First-principles data

ScFeGe in Pnma
functional: r2SCAN meta-GGA
calculated energy gap: 0.00 eV